crystal	space group	case	method	result	observed
WNi<sub>3</sub>P<sub>2</sub> (tungsten nickel phosphide)	P2<sub>1</sub>/m, monoclinic	-	DFT (r2SCAN)	density ρ 9.96 g cm⁻³; cohesive energy (E<sub>coh</sub>) 5.20 eV atom⁻¹; density of states at the Fermi level 0.34 per eV per atom	-
orthorhombic perovskite potassium calcium fluoride	-	-	DFT (r2SCAN)	density ρ 2.73 g cm⁻³; decomposition energy ΔE<sub>d</sub> (compound minus competing phases) 1 meV/atom; cohesive energy (E<sub>coh</sub>) 4.83 eV atom⁻¹	KCaF3 (Pnma): density = 2.67 g/cm³ (single crystal, laser host, lightly Yb-doped)
Ba<sub>3</sub>Hf<sub>2</sub>O<sub>7</sub> (barium hafnium oxide)	I4/mmm, tetragonal	-	DFT (r2SCAN)	density ρ 7.70 g cm⁻³; decomposition energy ΔE<sub>d</sub> (compound minus competing phases) -1 meV/atom; cohesive energy (E<sub>coh</sub>) 6.76 eV atom⁻¹	-
Rb<sub>2</sub>Pb<sub>2</sub>Se<sub>3</sub> (rubidium lead selenide)	I2<sub>1</sub>3, cubic	-	r2SCAN+rVV10	density ρ 5.08 g cm⁻³; cohesive energy (E<sub>coh</sub>) 3.17 eV atom⁻¹	-
VMoBr<sub>6</sub> (vanadium molybdenum bromide)	P4<sub>2</sub>/m, tetragonal	-	DFT (r2SCAN)	density ρ 4.08 g cm⁻³; decomposition energy ΔE<sub>d</sub> (compound minus competing phases) 14 meV/atom; cohesive energy (E<sub>coh</sub>) 3.25 eV atom⁻¹	-
N<sub>8</sub>Rb<sub>4</sub>S<sub>2</sub>	Pmm2, orthorhombic	-	r2SCAN+rVV10	density ρ 2.71 g cm⁻³; decomposition energy ΔE<sub>d</sub> (compound minus competing phases) 198 meV/atom; cohesive energy (E<sub>coh</sub>) 3.77 eV atom⁻¹	-
MoNaO<sub>6</sub>Si<sub>2</sub>	P-1, triclinic	-	DFT (r2SCAN)	density ρ 4.09 g cm⁻³; decomposition energy ΔE<sub>d</sub> (compound minus competing phases) 10 meV/atom; cohesive energy (E<sub>coh</sub>) 5.91 eV atom⁻¹	-
PbFe<sub>2</sub>F<sub>6</sub> (lead iron fluoride)	C2/c, monoclinic	-	r2SCAN+U	density ρ 5.54 g cm⁻³; decomposition energy ΔE<sub>d</sub> (compound minus competing phases) 35 meV/atom	-
Ta<sub>6</sub>Ni<sub>8</sub>Os<sub>8</sub>Si<sub>7</sub> (tantalum nickel osmium silicide)	Fm-3m, cubic	-	DFT (r2SCAN)	density ρ 14.17 g cm⁻³; decomposition energy ΔE<sub>d</sub> (compound minus competing phases) 33 meV/atom; cohesive energy (E<sub>coh</sub>) 6.78 eV atom⁻¹; density of states at the Fermi level 0.42 per eV per atom	-
Pb2FeTaO6	R3	-	DFT (r2SCAN)	density ρ 9.54 g cm⁻³; decomposition energy ΔE<sub>d</sub> (compound minus competing phases) 44 meV/atom; cohesive energy (E<sub>coh</sub>) 5.55 eV atom⁻¹	-
Ba2LaVO6	Cmc21	-	DFT (r2SCAN)	density ρ 5.06 g cm⁻³; decomposition energy ΔE<sub>d</sub> (compound minus competing phases) 39 meV/atom; cohesive energy (E<sub>coh</sub>) 6.18 eV atom⁻¹	-
HgPdV<sub>2</sub>S<sub>4</sub> (mercury palladium vanadium sulfide)	C2/m, monoclinic	-	DFT (r2SCAN)	density ρ 5.96 g cm⁻³; decomposition energy ΔE<sub>d</sub> (compound minus competing phases) 136 meV/atom; cohesive energy (E<sub>coh</sub>) 3.98 eV atom⁻¹; density of states at the Fermi level 0.32 per eV per atom	-
Pb<sub>2</sub>CdF<sub>6</sub> (lead cadmium fluoride)	I4/mmm, tetragonal	-	optB86b-vdW	density ρ 7.42 g cm⁻³; decomposition energy ΔE<sub>d</sub> (compound minus competing phases) 20 meV/atom	-
HfFeSi (hafnium iron silicide)	Pnma, orthorhombic	-	DFT (r2SCAN)	density ρ 9.75 g cm⁻³; decomposition energy ΔE<sub>d</sub> (compound minus competing phases) -65 meV/atom; cohesive energy (E<sub>coh</sub>) 5.92 eV atom⁻¹; density of states at the Fermi level 0.21 per eV per atom	-
Br<sub>6</sub>Ga<sub>2</sub>ILi	P1, triclinic	-	r2SCAN+rVV10	density ρ 3.74 g cm⁻³; cohesive energy (E<sub>coh</sub>) 2.83 eV atom⁻¹	-
lead bismuth oxyiodide	I4mm, tetragonal	-	r2SCAN+rVV10	density ρ 8.65 g cm⁻³; cohesive energy (E<sub>coh</sub>) 3.81 eV atom⁻¹	-
LiBaNpN<sub>3</sub> (lithium barium neptunium nitride)	Cmcm, orthorhombic	-	DFT (r2SCAN)	density ρ 7.91 g cm⁻³; cohesive energy (E<sub>coh</sub>) 4.91 eV atom⁻¹	-
GaSeSi<sub>2</sub>	P-3m1, trigonal	-	DFT (PBE)	density ρ 3.46 g cm⁻³; decomposition energy ΔE<sub>d</sub> (compound minus competing phases) 3 meV/atom; cohesive energy (E<sub>coh</sub>) 3.88 eV atom⁻¹	-
HgCl	I4/mmm	-	r2SCAN+D4	density ρ 7.14 g cm⁻³; decomposition energy ΔE<sub>d</sub> (compound minus competing phases) -87 meV/atom	density = 7.15 g/cm³ (calomel, tetragonal)
CuGaCr<sub>4</sub>O<sub>8</sub> (copper gallium chromium oxide)	F-43m, cubic	-	r2SCAN+U	density ρ 5.42 g cm⁻³; decomposition energy ΔE<sub>d</sub> (compound minus competing phases) 19 meV/atom	-
intermetallic BaPb	P4/mmm, tetragonal	-	DFT (PBE)	density ρ 7.38 g cm⁻³; decomposition energy ΔE<sub>d</sub> (compound minus competing phases) 69 meV/atom; cohesive energy (E<sub>coh</sub>) 2.95 eV atom⁻¹; density of states at the Fermi level 0.46 per eV per atom	-
intermetallic NiSn	P6<sub>3</sub>/mmc, hexagonal	-	DFT (r2SCAN)	density ρ 8.67 g cm⁻³; decomposition energy ΔE<sub>d</sub> (compound minus competing phases) -19 meV/atom; cohesive energy (E<sub>coh</sub>) 4.17 eV atom⁻¹; density of states at the Fermi level 0.48 per eV per atom	-
Li<sub>5</sub>BiI<sub>2</sub> (lithium bismuth iodide)	P6<sub>3</sub>/mmc, hexagonal	-	r2SCAN+rVV10	density ρ 3.85 g cm⁻³; decomposition energy ΔE<sub>d</sub> (compound minus competing phases) 37 meV/atom; cohesive energy (E<sub>coh</sub>) 2.65 eV atom⁻¹	-
cadmium manganite	I4<sub>1</sub>/amd, tetragonal	-	r2SCAN+U	density ρ 5.66 g cm⁻³; decomposition energy ΔE<sub>d</sub> (compound minus competing phases) -22 meV/atom	-
KMo2F7	C2	-	r2SCAN+U	density ρ 3.79 g cm⁻³; decomposition energy ΔE<sub>d</sub> (compound minus competing phases) 88 meV/atom	-
BiGaO<sub>3</sub> (bismuth gallium oxide)	Cm, monoclinic	-	r2SCAN+rVV10	density ρ 8.46 g cm⁻³; decomposition energy ΔE<sub>d</sub> (compound minus competing phases) 16 meV/atom; cohesive energy (E<sub>coh</sub>) 4.53 eV atom⁻¹	-
O<sub>14</sub>P<sub>4</sub>Sr<sub>7</sub>Ti<sub>2</sub>	C2/m, monoclinic	spin polarisation off	r2SCAN+U	density ρ 3.92 g cm⁻³	-
Ba<sub>2</sub>H<sub>6</sub>MnO<sub>16</sub>P<sub>4</sub>	P2<sub>1</sub>/c, monoclinic	-	r2SCAN+U+rVV10	density ρ 3.68 g cm⁻³; decomposition energy ΔE<sub>d</sub> (compound minus competing phases) -8 meV/atom	-
Cl<sub>4</sub>I<sub>2</sub>Sr<sub>3</sub>	P-3m1, trigonal	-	r2SCAN+rVV10	density ρ 3.58 g cm⁻³; decomposition energy ΔE<sub>d</sub> (compound minus competing phases) 37 meV/atom; cohesive energy (E<sub>coh</sub>) 4.14 eV atom⁻¹	-
Cs2CuO2	Immm	-	DFT (r2SCAN)	density ρ 4.58 g cm⁻³; decomposition energy ΔE<sub>d</sub> (compound minus competing phases) 39 meV/atom; cohesive energy (E<sub>coh</sub>) 3.31 eV atom⁻¹	-
LiCuS (lithium copper sulfide)	Cmcm, orthorhombic	-	DFT (r2SCAN)	density ρ 2.84 g cm⁻³; cohesive energy (E<sub>coh</sub>) 3.62 eV atom⁻¹	-
La<sub>4</sub>MgO<sub>4</sub>Te<sub>3</sub>	R-3m, rhombohedral	-	DFT (r2SCAN)	density ρ 6.11 g cm⁻³; decomposition energy ΔE<sub>d</sub> (compound minus competing phases) 124 meV/atom; cohesive energy (E<sub>coh</sub>) 5.80 eV atom⁻¹	-